Q: What does DFT-r2SCAN give for an In atom (bonded to 5 O; 3.89 Å from the defect) at an O vacancy holding two H (charge +2; as one H on metal and a hydroxyl; the missing O was bonded to 1 Ga and 3 Zn; nearest metals Zn at 1.8 Å, Zn at 1.9 Å, Zn at 2.7 Å, Ga at 3.1 Å and In at 3.4 Å) in amorphous-phase InGaZnO₄ (remark: such values missed their lab check, which had only other elements; a learned potential made the glass)?
A: The ¹¹⁵In NMR quadrupolar coupling parameter C_Q is 250 MHz and the ηQ is 0.30.